Calculated properties

## cubic IrNiO<sub>6</sub>Sr<sub>2</sub>
r2SCAN+U results
D<sub>calc</sub>: 7.11 g/cm^3
energy relative to competing phases: 10 meV atom⁻¹

## BaBiCuF7 (P-1)
DFT-r2SCAN results
D<sub>calc</sub>: 6.03 g/cm^3
atomization energy per atom: 4.28 eV/atom

## monoclinic CaFIrO<sub>3</sub> (P2<sub>1</sub>/c, #14)
DFT-r2SCAN results
D<sub>calc</sub>: 6.53 g/cm^3
energy relative to competing phases: 105 meV atom⁻¹
atomization energy per atom: 5.12 eV/atom

## tetragonal Nd<sub>2</sub>O<sub>6</sub>TiV (P4/mnc, #128)
DFT-r2SCAN results
D<sub>calc</sub>: 6.78 g/cm^3
N(E<sub>F</sub>): 0.047 per eV per atom

## Cr3ZnB (Cmcm)
DFT-r2SCAN results
D<sub>calc</sub>: 6.76 g/cm^3
energy relative to competing phases: 113 meV atom⁻¹
atomization energy per atom: 3.72 eV/atom
N(E<sub>F</sub>): 0.20 per eV per atom

## orthorhombic Al<sub>3</sub>B<sub>8</sub>BeCrMn<sub>7</sub> (Pmm2, #25)
DFT-r2SCAN results
D<sub>calc</sub>: 5.45 g/cm^3
atomization energy per atom: 4.86 eV/atom
N(E<sub>F</sub>): 0.396 per eV per atom

## tetragonal IrO<sub>2</sub> (P4<sub>2</sub>/mnm, #136)
DFT-r2SCAN results
D<sub>calc</sub>: 11.70 g/cm^3
atomization energy per atom: 5.22 eV/atom
N(E<sub>F</sub>): 0.469 per eV per atom
measured: density 11.7 g/cm³, cohesive energy 4.6736 eV per atom (tetragonal, 0 K)

## La2MgCo4 (Cmmm)
DFT-r2SCAN results
D<sub>calc</sub>: 6.26 g/cm^3
energy relative to competing phases: 226 meV atom⁻¹
atomization energy per atom: 3.90 eV/atom
N(E<sub>F</sub>): 0.95 per eV per atom

## orthorhombic BiCsHg (Cmcm, #63)
DFT-r2SCAN results
D<sub>calc</sub>: 6.28 g/cm^3
energy relative to competing phases: 69 meV atom⁻¹
atomization energy per atom: 1.49 eV/atom

## PdCu2Sb2 (P63/mmc)
DFT-PBEsol results
D<sub>calc</sub>: 8.84 g/cm^3
N(E<sub>F</sub>): 0.34 per eV per atom

## triclinic O<sub>6</sub>RuW (P-1, #2)
r2SCAN+rVV10 results
D<sub>calc</sub>: 6.63 g/cm^3
energy relative to competing phases: 115 meV atom⁻¹
atomization energy per atom: 5.55 eV/atom
N(E<sub>F</sub>): 0.12 per eV per atom

## SrAgAl (Ima2)
DFT-r2SCAN results
D<sub>calc</sub>: 4.87 g/cm^3
energy relative to competing phases: 27 meV atom⁻¹
atomization energy per atom: 3.02 eV/atom
N(E<sub>F</sub>): 0.44 per eV per atom

## rhombohedral Ga<sub>2</sub>O<sub>6</sub>TiZn (R-3m, #166)
DFT-r2SCAN results
D<sub>calc</sub>: 4.88 g/cm^3
energy relative to competing phases: 181 meV atom⁻¹
atomization energy per atom: 5.11 eV/atom

## trigonal BCoO<sub>5</sub>Ru (P-3, #147)
r2SCAN+U results
D<sub>calc</sub>: 5.38 g/cm^3
energy relative to competing phases: 96 meV atom⁻¹
N(E<sub>F</sub>): 0.32 per eV per atom

## triclinic BiGeS<sub>4</sub> (P-1, #2)
r2SCAN+rVV10 results
D<sub>calc</sub>: 4.14 g/cm^3
energy relative to competing phases: 72 meV atom⁻¹
atomization energy per atom: 3.47 eV/atom

## rhombohedral BBe<sub>4</sub>C<sub>2</sub>N (R-3m, #166)
DFT-r2SCAN results
D<sub>calc</sub>: 2.28 g/cm^3
energy relative to competing phases: 279 meV atom⁻¹
atomization energy per atom: 5.46 eV/atom